Calculated properties

Compound & Symmetry & Case & Method & Result \\
\hline
MoCo2Pt & I4/mmm & on the lattice of MoCo2Ni & PBEsol & magnetic moment 0.15 μB per atom \\
GaPd$_{5}$Zr & P4/mmm & - & HSE06 & bulk modulus 163 GPa \\